At the DFT-r2SCAN level, Ba6Si5N2 (Pmmn) shows a mean atomic volume of 29 Å³/atom. According to r2SCAN+U+rVV10, Rb3MoCl6 (P-31c) has a net magnetic moment μ of 0.3 μB/atom. According to r2SCAN+rVV10, K6Sn3As5 (Pmmn) has a mean Bader basin volume V_Bader of K of 22.8 Å^3, a mean Bader basin volume V_Bader of Sn of 30.4 Å^3 and a mean Bader basin volume V_Bader of As of 40.1 Å^3. According to DFT-r2SCAN, Ca2AgAu (Pmc21) has an Ag–Au nearest-neighbor distance of 2.87 Å and a Ca–Au nearest-neighbor distance of 3.12 Å. At the r2SCAN+rVV10 level, Ca2NiGa (R3m) shows a ρλ product along the least favorable axis of 15.4 ×10⁻¹⁶ Ω m². At the r2SCAN+U+rVV10 level, KCaMnBr5 (C2/c) shows a Mn–Br nearest-neighbor distance of 2.50 Å, a Ca–Br nearest-neighbor distance of 2.78 Å and a K–Br nearest-neighbor distance of 3.22 Å. At the DFT-r2SCAN level, La3Mg2In (P4/mmm) shows an elastic stiffness C11 of 47.5 GPa, an elastic stiffness C12 of 32.3 GPa, an elastic stiffness C13 of 30.2 GPa, an elastic stiffness C33 of 40.0 GPa, an elastic stiffness C44 of 34.0 GPa and an elastic stiffness C66 of 34.6 GPa. According to r2SCAN+rVV10 shifted to the HSE06 gap, RbThTe2Cl (P21/m) has a n (λ = 589 nm, E at 5° to a) of 2.26, a principal refractive index at 589 nm (axis nearly normal to the ab plane) of 2.52 and a refractive index along the b axis at 589 nm of 2.84. According to DFT-r2SCAN, ZrPd4Pt (Cmmm) has a mean atomic volume of 16 Å³/atom. At the DFT-r2SCAN level, LaCoPdGe2 (I-4m2) shows a bulk modulus K of 108 GPa. At the DFT-r2SCAN level, Rh2MnGe (P4/mmm) shows an average interband dielectric loss factor ε″ over the 800–2500 nm band of 33. At the DFT-r2SCAN level, Mg3In2Sn3 (C2) shows a ρλ product along the least favorable axis of 19.0 ×10⁻¹⁶ Ω m². According to DFT-r2SCAN, Rh7Ge (Fm-3m) has a C_abs/V of a small sphere in water (400–700 nm) of 11 μm²/μm³ and a C_abs/V of a small sphere in water (700–1350 nm) of 2.1 μm²/μm³. According to DFT-r2SCAN, Zr5Mn4Cu (P4/mmm) has an elastic stiffness C11 of 143 GPa, an elastic stiffness C12 of 47.0 GPa, an elastic stiffness C13 of 74.1 GPa, an elastic stiffness C33 of 115 GPa, an elastic stiffness C44 of 59.3 GPa and an elastic stiffness C66 of 33.5 GPa. At the DFT-r2SCAN level, Fe6GaB2 (Immm) shows a ρλ product along the least favorable axis of 20.7 ×10⁻¹⁶ Ω m² and a current spin polarisation P of 60 %. According to r2SCAN+rVV10 shifted to the HSE06 gap, K2Ti2Se5 (C2/c) has a calculated optical absorption onset relative to Eg of 0.24 eV, an energy at which direct absorption first reaches 10 per micrometre of 2.09 eV, an absorption coefficient at 589 nm from direct transitions of 11 per μm and an ideal PCE at 0.5 μm absorber thickness (direct transitions only) of 20.5 %.